DFT results

r2SCAN+U gives BaCu14O8 (P3121) a modulus of rigidity of 6 GPa and an E-modulus of 18 GPa.